Q: What does DFT (r2SCAN) give for Mg3PbSe2Te2 [Fmm2]?
A: The volume is 32.5 Å³/atom.

Q: What does DFT (PBEsol) give for α-quartz GeO2 [P3121] (-1% uniaxial strain along [0001])?
A: The calculated band gap is 3.37 eV.
In the lab, unstrained GeO2 (hexagonal, quartz type, P3121) shows a band gap of 6.6 eV.

Q: What does DFT (PBEsol) give for barium palladium nickel antimonide (Ba2PdNiSb2) [P-6m2] ((0001) plane strained biaxially by +2.4%)?
A: The density of states within about 0.2 eV of the Fermi level is 0.972 states/eV per atom, the spin polarisation near the Fermi level is -19.14 %, the largest spin moment on one atom is 0.297 μB, the energy relative to the unstrained cell is 13.68 meV/atom and the mean in-plane stress, positive in tension is 3.073 GPa.

Task: estimate the SCAN result for 3R-AgAlO2.
Answer: electron effective mass 0.52 m_e

Q: What does HSE06+D3(BJ) give for NbSn2Se2S4 [C2/m]?
A: The calculated band gap is 0.00 eV.

Q: What does MACE-MPA-0 (machine-learned potential) give for TiNi4In3 intermetallic [I4/mmm]?
A: The lowest optical phonon at the zone centre (negative if imaginary) is 13.64 cm⁻¹.

Task: estimate the TASK result for magnesium mercury zinc telluride (MgHg2ZnTe4) [Pmm2] (-3% strain applied along the [001] axis).
Answer: calculated smallest direct gap 1.359 eV

Task: estimate the revM06 result for KNaBeGeI6 [R3].
Answer: calculated smallest direct gap 5.443 eV

Q: What does SevenNet-l3i5 (machine-learned potential) give for Ca2PtCuAl4 [Amm2]?
A: The formation energy is -0.61 eV/atom.

Q: What does DFT (PBEsol) give for In2BSbAs2 [Imm2]?
A: The density of states within about 0.2 eV of the Fermi level is 0.152 states/eV per atom.

Q: What does DFT (LDA) give for RuCu3Al6 intermetallic [P3m1]?
A: The density of states within about 0.2 eV of the Fermi level is 0.205 states/eV per atom.

Task: estimate the DFT (r2SCAN) result for MnOs4Co2Pd intermetallic [I4/mmm] (remark: doubtful: it relaxed to a cell whose proportions differ from the given one's by over 8%).
Answer: formation energy 0.41 eV/atom

Task: estimate the PET-OMat-S (machine-learned potential) result for Ti3SnO8 [P2] (+1.5% uniaxial strain along [100]).
Answer: energy relative to the unstrained cell 1.308 meV/atom and uniaxial stress, positive in tension 2.578 GPa

Q: What does hybrid DFT (HSE06) give for potassium rubidium silver oxide (KRb2Ag3O6) [C2/m] (C2/m site ordering, fraction of unlike pairs = 33%)?
A: The formation energy is -0.54 eV/atom.

Q: What does r²SCAN+D3(BJ) give for Sb2AsSe2 [C2/m]?
A: The volume is 26.4 Å³/atom.

Q: What does DFT (r2SCAN) give for MgCd2Sn2Se5 [R3m] (R3m order with 30% unlike pairs)?
A: The density is 6.038 g/cm³, the mean distance to the nearest neighbour is 2.873 Å, the lattice constant a is 4.087 Å and the lattice constant c is 100.5 Å.

Q: What does AM05 give for a sheet of MoTe2 (+0.8% biaxial strain in its plane)?
A: The calculated band gap is 0.00 eV.

Task: estimate the hybrid DFT (HSE06) result for dysprosium thallium selenide (DyTlSe2) [R-3m] (remark: doubtful: the run may have ended in a false, metastable or unconverged electronic or spin state).
Answer: magnetic moment 1.23 μB/atom

Q: What does SevenNet-l3i5 (machine-learned potential) give for CaMg2Pt [Cmcm]?
A: The lowest optical phonon at the zone centre (negative if imaginary) is 49.66 cm⁻¹.

Q: What does DFT (LDA) give for C7H7ClO4 [P-1] (remark: doubtful)?
A: The electron effective mass is 7.23 m_e.

Q: What does r²SCAN+D3(BJ) give for C24H18N6 [P-1] (at 0.5 GPa) (remark: without LO-TO splitting)?
A: The highest zone-center phonon is 3296 cm-1.

Q: What does DFT (PBEsol) give for trigonal Te [P3221]?
A: The density is 6.611 g/cm³, the mean distance to the nearest neighbour is 2.906 Å, the lattice constant a is 4.319 Å, the lattice constant c is 5.953 Å and the mean distance from the Te site to its 6 nearest neighbours is 3.201 Å.
As measured, Te (P3221) has a density of 6.24 g/cm³ (hexagonal-rhombohedral, 293 K) and a = 4.46, c = 5.93 Å (A8).

Q: What does DFT (LDA) give for MgSc2GeN4 [I-42m] (-0.5% strain applied along the [100] axis)?
A: The calculated smallest direct gap is 2.975 eV.

Q: What does rVV10 give for C4H10N2O4 [Pccn] ((010) plane strained biaxially by -2%)?
A: The electron effective mass is 3.53 m_e.